Calculated properties

compound & space group & system & theory & remark & result \\
\hline
SnLiCsCl$_6$ & P312, #149 & - & MACE-MPA-0+D3(BJ) (machine-learned potential) & - & formation energy -1.6 eV/atom \\
ZnPd$_2$Sc$_3$ & P4/mmm, #123 & - & r²SCAN & - & volume 18 Å³/atom \\
Al$_5$Co$_4$V & P4/mmm, #123 & (110) surface plane, 4.0 Å thick layer & GGA-PBEsol & - & surface energy 2.4 J/m2 \\
PdCo$_2$La$_6$ & P-31m, #162 & (11-20) surface plane, 10.4 Å thick layer & r2SCAN+rVV10 & - & work function 2.7 eV \\
UBN & Cmcm, #63 & (100) surface plane, 7.1 Å thick layer & GGA-PBEsol & - & surface energy 2.8 J/m2 \\
SnGaAu$_4$Sb$_2$ & I4/mmm, #139 & - & LDA & doubtful & density of states within about 0.2 eV of the Fermi level 0.485 states/eV per atom \\
GaCuV$_2$ & P2$_1$/m, #11 & - & r²SCAN & - & bulk modulus 160 GPa \\
stannite CCdTS & - & substitutional iron impurity at the copper site, 1 in every 8 substituted & MS-PBEl & - & net spin moment of the cell 3.074 μB; largest spin moment on one atom 2.803 μB \\
RuMoVTa & P4mm, #99 & neutral antisite vanadium on the ruthenium sublattice, 32-atom supercell, elemental reference states & PET-MAD-S 1.6 (machine-learned potential) & - & formation energy 0.7 eV \\
Au$_3$SrSi$_2$ & P-1, #2 & substitutional gallium impurity at the silicon site (6-fold site), 1 in every 8 substituted & r2SCAN+SOC & doubtful: it includes the strain energy of another functional's geometry & substitution energy -0.4 eV \\
GaIn$_2$Te$_3$ & C2/m, #12 & (100) surface plane, 12.8 Å thick layer & r²SCAN & - & density of states within about 0.2 eV of the Fermi level 0.348 states/eV per atom \\
Cu$_4$PdNb & F-43m, #216 & neutral copper vacancy, supercell of 24 atoms & r2SCAN+SOC & - & density of states within about 0.4 eV of the Fermi level 0.492 states/eV per atom \\
TiHf$_2$Te$_6$ & - & nanosheet & GGA-PBEsol & doubtful & density of states within about 0.4 eV of the Fermi level 0.353 states/eV per atom \\
Mn2ZnGa & Fm-3m & (110) surface, 8.3 Å film & LDA & doubtful & spin polarisation near the Fermi level -36.51 % \\
RuIrO4 & Cmmm & neutral Ir vacancy, 24-atom cell & PBEsol+DMFT & - & largest lasting moment of a d shell in the paramagnet 0.580 μB; largest instantaneous moment of a d shell 1.705 μB \\
Zr$_3$SSe$_4$Te & P3m1, #156 & substitutional phosphorus impurity at the sulfur site, 1 in every 4 substituted & HSE06+D3(BJ) & - & substitution energy 2.2 eV \\